Simulation summary

InGaZnO4 (IGZO) [No. 10], Mn_{Ga} center, row-ordered Ga/Zn, charge state 0, S = 2, approximately Cs symmetry; DD-PBE0 on HSE06 geometries; total spin population on the Ga atoms 0.01 electrons; total spin population on the In atoms 0.01 electrons; total spin population on the Mn atoms 3.77 electrons; total spin population on the O atoms 0.18 electrons; total spin population on the Zn atoms 0.02 electrons